Simulation summary

[r²SCAN+rVV10] silanol-terminated SiO₂(101) in the α-cristobalite structure, αOH = 4.9 OH/nm² (single silanols only), reaction O-Si(nPr)(OMe)2* + H2O → O-Si(OH)(OMe)2* + C3H8 (co-reactant's ligand exchange; following O-H* + Si(nPr)(OMe)3 → O-Si(nPr)(OMe)2* + MeOH; the grafted Si is bonded to one O of the surface), cell cross-section 1.63 nm² parallel to the surface: ΔZPE‡ (transition state minus adsorbed state) = -0.13 eV, zero-point energy correction to the transition-state energy relative to the separated reactants = -0.02 eV, zero-point energy correction to the adsorption energy before reaction = 0.11 eV, zero-point vibrational contribution to the energy of reaction, from isolated reactants to isolated products = 0.05 eV
[r²SCAN+rVV10] H/Si(001)-(2×1), reaction GeH2(g) + H* → GeH3* (insertion in a surface bond) at a surface Si atom, cell cross-section 2.36 nm² parallel to the surface: ΔZPE‡ (transition state minus adsorbed state) = -0.04 eV, zero-point energy correction to the transition-state energy relative to the separated reactants = 0.04 eV, zero-point energy correction to the adsorption energy before reaction = 0.09 eV, zero-point correction to ΔE_rxn, from the separated reactants to the product = 0.13 eV